monolayer PtO₂ stacked on monolayer SnSb₂Te₄ / r²SCAN+rVV10 / binding energy 17.25 meV/Å² / spacing 3.014 Å
Si₃N₄(112̄0) [P6₃/m]/BaAl₂Te₄(100) [P4/nbm] stack / r²SCAN+rVV10 / work of separation 1.40 J/m² / shortest distance across 1.82 Å / interface dipole 1.85 eV